Calculated properties

* TaSn2S4Se2 in P-3m1: HSE12s DOS near EF (about ±0.4 eV) 0.194 states/eV per atom
* niobium monoxide in Pm-3m, W replacing Nb (W_{Nb}), 16.7% W-doped: SCAN DOS near EF (about ±0.4 eV) 0.442 states/eV per atom
* RuRh2Pd (10-10) surface in R-3m, 7.7 Å thick layer: r²SCAN DOS near EF (about ±0.2 eV) 1.358 states/eV per atom
* B5As3Sb2 (100) surface in C2, 3.9 Å thick layer: TM (remark: doubtful) work function 4.66 eV
* Mn2Rh3Ge (010) surface in Cmmm, 6.4 Å thick layer: PBEsol work function 4.75 eV
* hafnium pentatelluride in Cmcm, Sn replacing Hf (Sn_{Hf}), 1 out of 6: rVV10 (remark: doubtful) ΔE_sub 2.97 eV
* RuBiSb in P2_1/c: MACE-MPA-0 (machine-learned potential) volume 23.3 Å³ per atom
* NaCl-type potassium bromide: HSE06 length of lattice vector a 6.670 Å; vs observed: a = 6.6 Å (NaCl type, 298 K)
* CdZn4O5 in I-4m2, Cu replacing Zn (Cu_{Zn}) (site 1 of 2), 1 out of 20: PBEsol net spin magnetisation per cell 1.074 μB, largest local spin magnetic moment μ_spin 0.574 μB
* Sn4OF6 (001) surface in P2_12_12_1, 8.0 Å thick layer: BLYP conduction band minimum below the vacuum level 1.96 eV
* Hf5ZrC3N3 in Amm2, neutral C vacancy (next to 6 Hf), 24-atom cell: HSE06 DOS near EF (about ±0.4 eV) 0.217 states/eV per atom
* Fe5CoPd2Ni2 in P4/mmm, Mn replacing Fe (Mn_{Fe}) (next to 4 Co, 4 Fe and 4 Ni), 20% Mn-doped: PBEsol+DMFT largest long-lived d-shell local moment in the paramagnetic state 3.158 μB, largest instantaneous d-shell magnetic moment 3.406 μB
* scandium(III) selenide (010) surface in Fddd, 8.0 Å thick layer: r²SCAN theoretical min. direct gap 1.218 eV; vs observed: bulk Sc2Se3 (Fddd): band gap 2.13 eV
* Hf4FeSi (101) surface in P4/mcc, 8.2 Å thick layer: GAM work function 3.67 eV
* AgSbS (100) surface in Pnma, 18.5 Å thick layer: HSE06 theoretical min. direct gap 1.244 eV
* Pd3NiSe6 in R3, neutral missing Pd atom (V_{Pd}) (site 1 of 3), 30-atom cell, μi = μi(pure element): MACE-MPA-0 (machine-learned potential) formation energy E_f 1.05 eV
* K3CrO8 in I-42m, neutral Li interstitial, 24-atom cell, from the pure elements: HSE06 (remark: doubtful: it includes the strain energy of another functional's geometry) formation energy E_f -1.29 eV
* Cu3NbS2Te2 in Cmm2, Cl replacing Te (Cl_{Te}), 1 out of 8: DD-RSH-CAM theoretical electronic gap between occupied and empty levels 1.236 eV, net spin magnetisation per cell 1 μB, largest local spin magnetic moment μ_spin 0.631 μB
* CsZnInCl6 (11-20) surface in P312, 12.9 Å thick layer: HSE06 theoretical min. direct gap 4.926 eV
* Cs2MnCl6 (110) surface in Fm-3m, 10.7 Å thick layer: WC largest local spin magnetic moment μ_spin 2.925 μB
* AgBi2Se3Cl in P21/m, (010) surface, 8.2 Å film: MS1 valence band maximum below the vacuum level 5.18 eV
* Rb2AgCoCl6 in P-3m1, (10-10) surface, 17.8 Å film: TM valence band maximum below the vacuum level 4.98 eV
* MgZn3Se4 in P-43m, neutral Se vacancy, 32-atom cell, from the pure elements: r²SCAN formation energy E_f 4.00 eV
* Al5P2Sb3 (100) surface in I-4m2, 6.2 Å thick layer: HSE06 (remark: doubtful: it includes the strain energy of another functional's geometry) surface energy γ 0.73 J/m²
* RhZn, slab cut parallel to the (110) plane, thickness ≈ 10 Å, Ag substituted for the outermost Rh: HSE06 work function 4.60 eV
* Co2Pd9Au in P4/mmm, Mn replacing Co (Mn_{Co}), 1 out of 8: PBEsol DOS near EF (about ±0.4 eV) 1.249 states/eV per atom, spin polarisation of the electronic states near the Fermi level -44.72 %, net spin magnetisation per cell 29.23 μB, largest local spin magnetic moment μ_spin 3.851 μB
* HfZrSn in P4/nmm: HSE06 theoretical Eg 0.00 eV
* Ba6Hf3ZrO14 in Amm2: r²SCAN formation energy -3.59 eV atom⁻¹
* Au8Ag2InGa in C2/m: LDA (remark: doubtful: it includes the strain energy of another functional's geometry) formation energy -0.07 eV atom⁻¹
* MgSc2Sn2 in P4/mbm, neutral antisite Sc on the Sn sublattice (Sc_{Sn}), 30-atom cell, μi = μi(pure element): TPSS (remark: doubtful: it includes the strain energy of another functional's geometry) formation energy E_f 2.31 eV
* TaSi7C8 in R3m: r2SCAN+SOC DOS near EF (about ±0.4 eV) 0.117 states/eV per atom
* Co2HfSi2 in I4/mmm, Ca replacing Hf (Ca_{Hf}), 1 out of 5: r2SCAN+rVV10+SOC DOS near EF (about ±0.4 eV) 0.460 states/eV per atom